manganese at the Σ5 (001) twist grain boundary in face-centered cubic copper (one solute per 0.64 nm² of boundary area) was studied in r2SCAN (remark: not checked against measurements), where its E(solute at its most stable site on either fracture surface) − E(solute on a substitutional site in bulk Cu) equals -0.17 eV.
Within r2SCAN, zinc at the coincidence-lattice interface of copper (111) with the tantalum-terminated (0001) face of WC-type TaN (area per solute 0.66 nm², supercell with 4:3 surface cells, rotation angle 30°, in-plane strains in TaN of -0.6% and -0.6%) (remark: not checked against measurements; an idealized interface, with no sites tried inside the TaN; the host has moments that may be an artifact; the conductor would break within itself first) is found to have a fracture-surface segregation energy of a solute in Cu, from a bulk substitutional site to the Cu fracture surface, negative if bound of -0.25 eV.
Ni at the Cu(111)‖3C-SiC(111) coincidence interface, SiC being Si-terminated (area per solute 0.72 nm², supercell with 13:9 surface cells, rotation angle 13.9°, in-plane strains in SiC of -1.4% and -1.4%) was studied in r2SCAN (remark: not checked against measurements; an idealized interface, with no sites tried inside the SiC; the conductor would break within itself first), where its fracture-surface segregation energy of a solute in Cu, from a bulk substitutional site to the Cu fracture surface, negative if bound equals 0.04 eV.
Within r2SCAN, Ni at the coincidence interface of Cu(111) with N-terminated TiN(111) (one solute atom per 0.66 nm², matched at 4:3 surface cells, rotated by 30°, TiN strained by -2.4% and -2.4%) (remark: not checked against measurements; an idealized interface, with no sites tried inside the TiN) is found to have a fracture-surface segregation energy of a solute in Cu, from a bulk substitutional site to the Cu fracture surface, negative if bound of 0.03 eV.
Hf at the coincidence-site-lattice interface Cu(111)/bcc Ta(110) (A = 0.78 nm² per solute, coincidence lattice of 14:10 surface meshes, azimuthal rotation 10.2°, Ta strained by 3.1% and -2.7%) was studied in r2SCAN (remark: not checked against measurements; an idealized interface, with no sites tried inside the Ta; the conductor would break within itself first), where its fracture-surface segregation energy of a solute in Cu, from a bulk substitutional site to the Cu fracture surface, negative if bound equals -0.17 eV.